First-principles data

PBEsol on HSE06 geometries predicts that Au on Ge's site in rutile GeO2 in P42/mnm (charge -1, spin 1, about D2h symmetry) has a combined contribution of all gold atoms to the net spin magnetisation of 0.91 electrons, a combined contribution of all germanium atoms to the net spin magnetisation of 0.09 electrons and a combined contribution of all oxygen atoms to the net spin magnetisation of 1.01 electrons.